DFT results

compound; space group; system; functional; remark; result
NbWSe₄; P3̄m1; Bi substituting for Nb (Bi_Nb), x_Bi = 25%; r2SCAN meta-GGA; -; N(E) within ~0.4 eV of EF 0.376 states/eV per atom
Ga₂Al₂N₃P; P3m1; Se substituting for P (Se_P), 1/4 substitution; DFT-LDA; -; N(E) within ~0.4 eV of EF 0.089 states/eV per atom
LiFeP; P4/nmm; -; PBE+U; -; N(E) within ~0.4 eV of EF 0.447 states/eV per atom
TiAu₄; I4/m; Ta substituting for Ti (Ta_Ti), x_Ta = 25%; optB88-vdW; doubtful; N(E) within ~0.4 eV of EF 0.554 states/eV per atom
tantalum(IV) selenide; -; two-dimensional crystal; r2SCAN meta-GGA; -; N(E) within ~0.4 eV of EF 0.485 states/eV per atom
MgMn₆Sn₅Ge; P6mm; -; DFT-LDA; -; "N(E) within ~0.4 eV of EF 0.739 states/eV per atom; spin polarization P close to the Fermi level -22.92 %; maximum spin magnetic moment on a single atom 2.487 Bohr magnetons"
CSi₇; Amm2; neutral C-site vacancy (V_C), periodic cell with 32 atoms; DFT (PBEsol); -; N(E) within ~0.4 eV of EF 0.223 states/eV per atom
Pd3P; Pnma; -; DFT (PBEsol); -; N(E) within ~0.4 eV of EF 0.378 states/eV per atom
W₂MoReS₈; -; two-dimensional crystal; DFT (PBEsol); doubtful; N(E) within ~0.4 eV of EF 0.365 states/eV per atom
Si₅Ge₂Sn₃; R3m; -; DFT (PBEsol); -; N(E) within ~0.4 eV of EF 0.089 states/eV per atom
α-cobalt metal; P6₃/mmc; Zn substitutional (Zn_Co), x_Zn = 6.25%; r2SCAN meta-GGA; -; "N(E) within ~0.4 eV of EF 0.791 states/eV per atom; spin polarization P close to the Fermi level -66.51 %; total spin magnetic moment of the cell 25.52 Bohr magnetons; maximum spin magnetic moment on a single atom 1.863 Bohr magnetons"
BaAl₄; I4/mmm; -; vdW-DF-cx; -; N(E) within ~0.4 eV of EF 0.282 states/eV per atom
InB2PAs2; P3m1; -; r2SCAN meta-GGA; -; N(E) within ~0.4 eV of EF 0.064 states/eV per atom
SnGe₇; R3m; -; DFT (PBE); -; N(E) within ~0.4 eV of EF 0.068 states/eV per atom
Fe₃Pt₄Ni₅; Pmmm; -; r2SCAN meta-GGA; -; "N(E) within ~0.4 eV of EF 0.648 states/eV per atom; spin polarization P close to the Fermi level -57.95 %; maximum spin magnetic moment on a single atom 3.362 Bohr magnetons"
ThAu₂Al₂; P4/nmm; -; optB86b-vdW; -; N(E) within ~0.4 eV of EF 0.427 states/eV per atom
Mg₃Ni₂₀B₆; Fm3̄m; Co substituting for Ni (Co_Ni) (14-fold site), 1/20 substitution; DFT (PBEsol); doubtful; "N(E) within ~0.4 eV of EF 0.771 states/eV per atom; spin polarization P close to the Fermi level -12.12 %"
Ti2HfCN2; Imm2; neutral C vacancy, 30-atom cell; DFT (PBEsol); -; N(E) within ~0.4 eV of EF 0.351 states/eV per atom
Sr₄Bi₃; I4̄3d; neutral Bi-site vacancy (V_Bi), periodic cell with 28 atoms; DFT-LDA; doubtful; N(E) within ~0.4 eV of EF 0.241 states/eV per atom
Zr₄C₃N; R3̄m; -; DFT (PBEsol); -; N(E) within ~0.4 eV of EF 0.177 states/eV per atom
WMo3N4; P-3m1; -; WC; -; N(E) within ~0.4 eV of EF 0.394 states/eV per atom
TiNbAl₆; Cmmm; -; DFT (PBEsol); -; N(E) within ~0.4 eV of EF 0.335 states/eV per atom
Ti₃Co₃GeSi₂; P6̄2m; -; r2SCAN meta-GGA; -; N(E) within ~0.4 eV of EF 0.624 states/eV per atom
PdCoO₂ delafossite; -; neutral O-site vacancy (V_O), periodic cell with 28 atoms; DFT (PBE); -; N(E) within ~0.4 eV of EF 0.433 states/eV per atom
NbWTe₄; P6̄m2; neutral Te-site vacancy (V_Te) (next to 3 Nb), periodic cell with 24 atoms; DFT-LDA; -; N(E) within ~0.4 eV of EF 0.278 states/eV per atom
TiTaCN; R3m; -; r2SCAN+SOC; -; N(E) within ~0.4 eV of EF 0.318 states/eV per atom
LiCaSn; P6̄m2; Zn substituting for Li (Zn_Li) (3-fold site), 1/12 substitution; rev-vdW-DF2; doubtful; N(E) within ~0.4 eV of EF 0.337 states/eV per atom
BeNi; P4/mmm; with -0.8% equibiaxial strain applied parallel to (001); DFT (PBE); doubtful; N(E) within ~0.4 eV of EF 0.377 states/eV per atom
WGeSi; I4mm; -; DFT-LDA; -; N(E) within ~0.4 eV of EF 0.205 states/eV per atom
Ta₆CN₂; P3̄1m; S substituting for N (S_N), 1/6 substitution; r2SCAN meta-GGA; -; N(E) within ~0.4 eV of EF 0.330 states/eV per atom
LuAu₂In; Fm3̄m; neutral Lu-on-Au antisite defect (Lu_Au), periodic cell with 32 atoms; DFT (PBE); -; N(E) within ~0.4 eV of EF 0.390 states/eV per atom
NaTh₃; Pm3̄m; Y substituting for Na (Y_Na), 1/8 substitution; r2SCAN meta-GGA; -; N(E) within ~0.4 eV of EF 1.398 states/eV per atom